Crystal & Case & Functional & Remark & Result \\
\hline
clean Mo(110) & gain peak (mostly the symmetric stretch of H bonded to Mo and Si) in the infrared difference spectrum (after less before, reacting groups only, field normal to the surface, 20 cm-1 line width) of the step SiH2Cl* → SiH2* + Cl* (earlier: SiH2Cl2 dissociates at its bond to Cl), 1.1 nm² cell & r2SCAN+rVV10 & such values missed their lab check in r2SCAN+rVV10; the product may have lower forms & harmonic wavenumber 1578 cm-1 \\
OH-covered monoclinic HfO2(-111) (2.3 terminal OH nm⁻², 2.3 bridging OH nm⁻²) & band of the antisymmetric In-C stretch of CH3 bonded to In (one mode per cell) at the reacting site after the step O-H* + InMe3 → O-InMe2* + CH4, 1.3 nm² cell & r2SCAN+rVV10 & such values missed their lab check in r2SCAN+rVV10; noisy force constants; the product may have lower forms & harmonic wavenumber 523 cm-1; harmonic wavenumber with D in place of H 485 cm-1 \\
cubic gallium(III) arsenide & pair made of a gallium vacancy and nitrogen substituting for arsenic, charge -3, C3v symmetry, local vibrational mode: the highest of 2, 2-fold degenerate & RPBE at r2SCAN's lattice & - & harmonic wavenumber (64-site cell, one k-point) 585 cm-1 \\
β-silicon carbide & pair made of carbon on the silicon site and aluminum substituting for silicon, 3C polytype, charge -1, Cs symmetry, local vibrational mode: the 3rd highest of 4, in a phonon gap & PBEsol at r2SCAN's lattice & its lab check passed, but had no case like this & harmonic wavenumber 694 cm-1 \\
α-cristobalite SiO2(101) with 4.9 single silanols per nm² & band of the skeletal bend at N bonded to two C and Hf (mixed with the skeletal bend at Hf bonded to three N and two O; bend of OH bonded to Hf and Si; the 3rd highest in wavenumber of 3 such; one mode per cell) at the reacting site after the step O-H* + Hf(NEt2)4 → O-Hf(NEt2)3* + HNEt2, 1.6 nm² cell & PBEsol & such values missed their lab check in r2SCAN+rVV10; the product may have lower forms & harmonic wavenumber 387 cm-1 \\
bare amorphous InGaZnO4 & band of the antisymmetric C-H stretch of CH3 bonded to Al (2 modes per cell) at the reacting site after the step AlMe2* → AlMe* + Me* (earlier: AlMe3 monomer dissociates at its bond to Me), 1.2 nm² cell & PBEsol & such values missed their lab check in r2SCAN+rVV10; one small patch, and a learned potential made the glass; the product may have lower forms & harmonic wavenumber (intensity-weighted mean) 3041 cm-1 \\
clean Ru(0001) & band of the bend of CH bonded to two C and Ru (mixed with the C-C stretch of CH bonded to two C and Ru; the highest in wavenumber of 6 such; 2 modes per cell) at the reacting site before the step C5H5* → C5H4* + H* (earlier: Cp is adsorbed alone), 1.0 nm² cell & PBEsol & such values missed their lab check in r2SCAN+rVV10 & harmonic wavenumber (intensity-weighted mean) 1319 cm-1 \\
cubic aluminum arsenide & pair made of oxygen substituting for arsenic and oxygen substituting for arsenic, charge +2, C2v symmetry, local vibrational mode: the 2nd highest of 10 found about its light atoms, shared by the defect's O and O & RPBE at r2SCAN's lattice & further local modes may be missing & harmonic wavenumber (64-site cell, one k-point) 458 cm-1 \\
clean Si0.75Ge0.25(001)-2×1 & band of the scissor of AsH2 bonded to Si (one mode per cell) at the reacting site after the step AsH3(g) → AsH2* + H* (at the two atoms of one dimer (bare Si and bare Si)), 2.4 nm² cell & r2SCAN+rVV10 & the product may have lower forms & harmonic wavenumber 969 cm-1; harmonic wavenumber with D in place of H 690 cm-1 \\
Si(100)-(2×1), with one H on each dimer atom & band of the bend of CH bonded to two C (mixed with the C-C stretch of CH bonded to two C; the 2nd highest in wavenumber of 7 such; one mode per cell) at the reacting site after the step Si-H* + CoCp2 → Si-C5H5* + CoH(C5H5), 1.2 nm² cell & PBEsol & the product may have lower forms & harmonic wavenumber 1272 cm-1 \\
germanium-I & pair made of a fluorine interstitial and tin on a lattice site, at the measured lattice, charge +1, C1 but nearly Cs symmetry, local vibrational mode: the 2nd highest of 2 & HSE06 & - & harmonic wavenumber (64-site cell, one k-point) 313 cm-1 \\
NH2/H-terminated GaN(10-10) (one NH2 on each surface Ga, one H on each surface N) & band of the N-H stretch of hydrogen-bonded NH2 bonded to Ga (one mode per cell) at the reacting site after the step N-H* + HfCl4 → N-HfCl3* + HCl, 1.0 nm² cell & rev-vdW-DF2 & the product may have lower forms & harmonic wavenumber 3158 cm-1 \\
Ir(111)-(2×2)-O (fcc hollow, 1/4 ML) & band of the scissor of CH2 bonded to C and Ir (one mode per cell) at the reacting site after the step Ru(EtCp)2 → C14H17Ru* + H* (Ru(EtCp)2 dissociates at a C-H bond of an ethyl's CH3), 1.0 nm² cell & rev-vdW-DF2 & such values missed their lab check in r2SCAN+rVV10; the product may have lower forms & harmonic wavenumber 1379 cm-1 \\
CuAu-I ordered In0.5Ga0.5As & pair made of tellurium substituting for arsenic and carbon substituting for arsenic, In and Ga in alternate (001) planes (the real alloy is mostly random), charge 0, Cs symmetry, local vibrational mode: the 2nd highest of 3, mainly a stretch of Ga-C & r2SCAN & - & harmonic wavenumber 543 cm-1; harmonic wavenumber (64-site cell, one k-point) 548 cm-1; harmonic wavenumber (¹³C in place of ¹²C at the defect's C) 523 cm-1 \\
β-Si3N4(0001) functionalized with NH2 at 6.0/nm² and NH at 6.0/nm² & band of the skeletal bend at Ru bonded to six C and N (mixed with the skeletal bend at C bonded to O and Ru; skeletal bend at CH bonded to two C and Ru; one mode per cell) at the reacting site after the step Ru(chd)(CO)3 → Ru(chd)(CO)2* + CO (chd = 1,3-cyclohexadiene), 1.5 nm² cell & PBEsol & such values missed their lab check in r2SCAN+rVV10; the product may have lower forms; less sure, as it couples to atoms that were held & harmonic wavenumber 620 cm-1 \\
gallium antimonide-I & sulfur substituting for antimony, charge +1, Td symmetry, local vibrational mode: the only one, mostly of atoms other than the defect's S, in a phonon gap & HSE06 at r2SCAN's lattice & its lab check passed, but had no case like this & harmonic wavenumber (64-site cell, one k-point) 173 cm-1 \\